Computed values

α-cristobalite SiO2(101) with 4.9 single silanols per nm², band of the bend of OH bonded to Si (mixed with the motion of the slab's own bonds; the lower in wavenumber of 2 such; one mode per cell) at the reacting site after the step O-HfCl3* + N2H4 → O-HfCl2(NHNH2)* + HCl (earlier: HfCl4 binds at O-H and loses Cl as HCl), 1.6 nm² cell
functional: r2SCAN+rVV10
remark: not checked against measurements; the product may have lower forms; less sure, as it couples to atoms that were held
surface-normal component of the infrared intensity per cell: 120 km/mol